Computed values

Calculations on InN in F-43m (-4.5% biaxial strain in the (001) plane) with DFT (LDA) yield a lowest optical phonon frequency at Γ (imaginary shown as negative) of 472.4 cm-1.
With PBE0@PBE, we obtain for rhombohedral GeTe a calculated minimum direct band gap of 1.552 eV.
With DFT-PBEsol, we obtain for Co3Pt2Pd3 in P4mm (on the lattice of Co3Pt2Ni3) a mean NN distance of 2.462 Å and a mean distance between the palladium site and the 12 closest atoms of 2.600 Å.
Calculations on LaMgO4Y in I4mm with DFT-r2SCAN yield a lattice constant a of 3.829 Å, a unit cell dimension c of 12.17 Å, a density ρ of 5.884 g/cm³, a mean NN distance of 2.072 Å, a minimum distance from Mg to its nearest neighbors of 1.914 Å and a maximum first-shell Mg–neighbour separation r_max of 2.311 Å.
With DFT-HSE06, we obtain for a 2D sheet of Ge2S5SbSc (+2% biaxial strain in its plane) a calculated minimum direct band gap of 1.182 eV.
With DFT-PBE, we obtain for AlInMgO4 in Imma a cell volume per atom of 11 Å³ per atom.
With DFT-PBE, we obtain for Ge5Si3 in P3m1 (at 1 GPa) a relative volume variation of -1.352 %.
Calculations on Fe2Ni2Pt3Rh in Cmmm with DFT-PBEsol yield a cell volume per atom of 13 Å³ per atom.
With HSE03, we obtain for Al2GeO7Si in Cm a calculated Eg of 5.3 eV.
Calculations on B2 CoGa (+1.6% uniaxial strain along [111], other dimensions held) with DFT-PBE yield a mean NN distance of 2.500 Å, a minimum distance from Co to its nearest neighbors of 2.500 Å and a maximum first-shell Co–neighbour separation r_max of 2.535 Å.
Calculations on AlC2N2Nb3 in Cm with PET-OMat-S (machine-learned potential) yield a cell volume per atom of 11 Å³ per atom.
With DFT-r2SCAN, we obtain for As2In3Sb in I-4m2 a ΔEf of -0.3 eV/atom.
With DFT-PBEsol, we obtain for BrCs3I2 in I4/mmm a lowest optical phonon frequency at Γ (imaginary shown as negative) of 16.00 cm-1 and a direction-averaged optical dielectric constant of 2.800.
With DFT-PBE, we obtain for GePb3Si6 in R3m (remark: doubtful) a N(E) within ~0.2 eV of EF of 0.126 states/eV per atom.
With DFT-PBE, we obtain for N4Ti3Zr in C2/m (-0.75% uniaxial strain along [001]) a cell volume per atom of 10 Å³ per atom.
With DFT-PBEsol, we obtain for HfO6Sr2Zr in I4/m (+0.8% biaxial strain in the (001) plane) a lattice constant a of 5.772 Å, a unit cell dimension c of 8.259 Å, a density ρ of 6.530 g/cm³, a mean NN distance of 2.177 Å, a minimum distance from Zr to its nearest neighbors of 2.074 Å and a maximum first-shell Zr–neighbour separation r_max of 2.100 Å.